DFT results

We ran vdW-DF-cx, for its lowest face on orthorhombic SrCuO2 and found that its surface energy is 0.80 J/m² and its ionisation energy of the face is 4.01 eV.